Calculated properties

We ran r2SCAN on Cu2Si (P63/mmc) and found that its rms Fermi velocity is 8.31 10⁵ m/s, its Drude plasma frequency for E ∥ a is 6.03 eV, its Drude plasma frequency for E ∥ b is 6.03 eV and its plasma energy along the c direction is 7.02 eV.
When NiGe2 (Fm-3m) is calculated with r2SCAN, the rms Fermi velocity is 8.59 10⁵ m/s, the Drude plasma frequency for E ∥ a is 6.59 eV, the Drude plasma frequency for E ∥ b is 6.59 eV and the plasma energy along the c direction is 6.59 eV.
When Sn4Sb (R-3m) is calculated with r2SCAN, the rms Fermi velocity is 10.98 10⁵ m/s, the Drude plasma frequency for E ∥ a is 7.24 eV, the Drude plasma frequency for E ∥ b is 7.24 eV and the plasma energy along the c direction is 6.22 eV.
When Pt2Au4In (I4/mmm, tetragonal) is calculated with r2SCAN, the rms Fermi velocity is 11.51 10⁵ m/s, the Drude plasma frequency for E ∥ a is 6.84 eV, the Drude plasma frequency for E ∥ b is 6.84 eV and the plasma energy along the c direction is 7.21 eV.
We ran r2SCAN on CsTa3Te3 (P63/m) and found that its rms Fermi velocity is 2.61 10⁵ m/s, its Drude plasma frequency for E ∥ a is 0.96 eV, its Drude plasma frequency for E ∥ b is 0.96 eV, its plasma energy along the c direction is 3.64 eV and its r2SCAN plasma frequency anisotropy ωp,max/ωp,mid is 3.8.
We ran r2SCAN on TaW (Fd-3m) and found that its rms Fermi velocity is 7.39 10⁵ m/s, its Drude plasma frequency for E ∥ a is 7.86 eV, its Drude plasma frequency for E ∥ b is 7.86 eV and its plasma energy along the c direction is 7.86 eV.
We ran r2SCAN on Sc3ZrN4 (Cmmm, orthorhombic) and found that its rms Fermi velocity is 8.62 10⁵ m/s, its Drude plasma frequency for E ∥ a is 5.13 eV, its Drude plasma frequency for E ∥ b is 4.92 eV and its plasma energy along the c direction is 5.15 eV.
When DyNiSb2 (P4/nmm) is calculated with r2SCAN, the rms Fermi velocity is 5.18 10⁵ m/s and the plasma energy ratio max(ħω_p)/min(ħω_p) is 1.82.
When Pt5Si3 (Fmmm, orthorhombic) is calculated with r2SCAN, the rms Fermi velocity is 9.43 10⁵ m/s, the Drude plasma frequency for E ∥ a is 5.38 eV, the Drude plasma frequency for E ∥ b is 6.81 eV and the plasma energy along the c direction is 5.48 eV.
When HfNb3C4 (P-3m1, trigonal) is calculated with r2SCAN, the rms Fermi velocity is 3.51 10⁵ m/s, the Drude plasma frequency for E ∥ a is 3.47 eV, the Drude plasma frequency for E ∥ b is 3.47 eV and the plasma energy along the c direction is 3.69 eV.
When RbHgZnF6 (F-43m, cubic) is calculated with r2SCAN, the rms Fermi velocity is 4.04 10⁵ m/s, the Drude plasma frequency for E ∥ a is 2.76 eV, the Drude plasma frequency for E ∥ b is 2.76 eV and the plasma energy along the c direction is 2.76 eV.
We ran r2SCAN on Cu3Se2S2 (I213) and found that its rms Fermi velocity is 1.48 10⁵ m/s, its Drude plasma frequency for E ∥ a is 1.31 eV, its Drude plasma frequency for E ∥ b is 1.31 eV and its plasma energy along the c direction is 1.31 eV.